First-principles data

At the r2SCAN on HSE06 geometries level, La-site Ni (Ni_{La}) in A-lanthana (charge -2, spin 1/2, about C1 symmetry, nucleus: Ni with 3 O at 1.94 to 2.10 Å and 2 La at 3.00 to 3.02 Å, part of the defect and with the most spin) (remark: transition-metal guests' couplings missed their lab check; the orbital term is left out, and may be large) shows an axial ⁶¹Ni hyperfine coupling b (A∥ = a + 2b) of 69.0 MHz.
At the r²SCAN level, near-interface oxygen vacancy in a-Al₂O₃/a-SiO₂ (0.9 Å into the amorphous SiO2 from interface 1, total charge 0, reaction: Si-Si + H2O → Si-OH + H-Si) (remark: one path at one site in one model; an end point may not be fully relaxed; not checked against measurements) shows an energy of the initial state relative to the neutral site alone and H2O in the gas of -0.33 eV.
According to r²SCAN, an O atom (bonded to 1 In and 3 Zn; 2.74 Å from the defect) at an O vacancy holding one H (charge -1; as H on metal; the missing O was bonded to 4 Zn; nearest metals Zn at 1.8 Å, Zn at 1.8 Å, Zn at 2.0 Å, Zn at 2.1 Å and Zn at 2.9 Å) in amorphous oxide of In and Zn in the atomic ratio 1:2 (remark: such values missed their lab check; a learned potential made the glass; it may ionize in a larger cell; metals trap two of the electrons, and in HSE06 such forms are almost never as stable as charge +1) has a quadrupole coupling C_Q of ¹⁷O of 1.41 MHz and a field-gradient asymmetry η of 0.68.
At the PBE0-D3(BJ)/SMD//B3LYP-D4 level, the reaction Br₂ + Al(OH)₂(AsH₂)(H₂O) → AsH₂Br + AlBr(OH)₂(H₂O) in aqueous solution (undissociated molecules at 1 mol/L in pure water, no explicit solvent) (remark: checked against only a few measurements) shows a Gibbs energy of reaction at 25 °C of -258.2 kJ/mol.
At the RPBE//r2SCAN+rVV10 level, the reaction NH2N(CH3)2(g) → NH2* + N(CH3)2* (dissociative adsorption; NH2 goes to the N rest atom and N(CH3)2 to the Al adatom) at an adatom and the nearest rest atom (bare Al and bare N) on clean AlN(000-1)-2×2 with Al adatoms (1.00 nm² cell) (remark: not checked against measurements; a state may be no true minimum) shows a reaction energy (from the separated reactants to the product) of -1.84 eV.
At the HISS level, a Si–H defect pair (Si_{N}–Hᵢ) in beta-silicon nitride (on the N site with 3 Si neighbours at a mean 1.74 Å, net spin 0 μB at charge 0 and 1 μB at charge -1) (remark: one charge is never the lowest (negative U)) shows a mass-weighted displacement ΔQ between the charge states (0/-1) of 3.28 amu^½ Å and a largest displacement of an atom between the charge states (0/-1) of 1.14 Å.
At the r²SCAN level, an O atom (bonded to 2 In and 1 Ga; 2.52 Å from the defect) at interstitial H (charge +1; as a hydroxyl; nearest metals Ga at 2.4 Å, In at 2.6 Å, Ga at 2.7 Å, Ga at 2.9 Å and Ga at 3.0 Å) in amorphous In-Ga oxide (In:Ga = 1:5) (remark: not checked against measurements; a learned potential made the glass; without the cell's charged background, about 0.2 eV higher per unit of positive charge; with the core hole its sign may differ) shows an initial-state O 1s binding-energy shift (relative to its element's mean in the defect-free film) of -0.44 eV and an initial-state O 1s binding-energy shift (relative to the same atom without the defect) of 0.00 eV.
According to r²SCAN, Mn in place of Si at the coincident-lattice interface between the Si-terminated (111) face of NiSi₂ and the O-terminated (0001) face of α-quartz SiO₂ (one solute atom per 0.88 nm², matched at 7:4 surface cells, rotated by 19.1°, SiO2 strained by 2.4% and 2.4%) (remark: not checked against measurements; an idealized interface, with no sites tried inside the SiO2; the partner has distorted; the conductor would break within itself first; the bare oxygen-rich face may have a lower form) has a free-surface segregation energy from a substitutional site in bulk NiSi2 (negative if bound) (solute on the NiSi2 fracture surface) of 0.01 eV.
At the LAK on r2SCAN geometries level, an O atom (bonded to 1 Ga and 2 Zn; 3.29 Å from the defect) at interstitial H (charge -1; as a hydroxyl; nearest metals Ga at 2.4 Å, Zn at 2.6 Å, Zn at 2.7 Å, Zn at 3.1 Å and Ga at 3.2 Å) in amorphous oxide of Ga and Zn in the atomic ratio 2:1 (remark: such values missed their lab check; a learned potential made the glass; metals trap two of the electrons) shows a quadrupole coupling C_Q of ¹⁷O of 4.65 MHz.
At the HSE06 (partly with r2SCAN force constants) + T-matrix and Boltzmann transport level, Fe at an interstitial site (Feᵢ) in cubic boron nitride (charge -1, 1 unpaired electron, no free-carrier scattering, 1e20 defects/cm³) (remark: the same calculation in r2SCAN missed its lab check on dopants that give free carriers; the defect's scattering is probably a little low; leaves out scattering by the defect's spin or reorientation; may not be converged in the phonon mesh; from a small supercell, whose images affect the defect strongly) shows a lattice thermal conductivity at 200 K of 375 W/(m K), a lattice thermal conductivity at 400 K of 217 W/(m K) and a lattice thermal conductivity at 600 K of 195 W/(m K).
According to HSE06 on r2SCAN geometries, an In atom (bonded to 6 O; 3.77 Å from the defect) at an O vacancy holding one H (charge -1; as H on metal; the missing O was bonded to 1 In and 2 Zn; nearest metals Zn at 1.8 Å, Zn at 2.0 Å, In at 2.1 Å, In at 3.3 Å and Ga at 3.4 Å) in amorphous In-Ga-Zn oxide (In:Ga:Zn = 3:1:2) (remark: such values missed their lab check, which had only other elements; a learned potential made the glass; it may ionize in a larger cell; metals trap two of the electrons, and in HSE06 such forms are almost never as stable as charge +1) has a quadrupole coupling C_Q of ¹¹⁵In of 233 MHz.
At the RPBE//rev-vdW-DF2 level, the reaction Co(EtCp)* + H* → Co* + EtCpH* on Co/Si-terminated CoSi2(110) (EtCpH: 1-ethylcyclopentadiene) (remark: this method puts whole depositions too far uphill) shows a reaction energy (each species adsorbed separately) of 0.03 eV.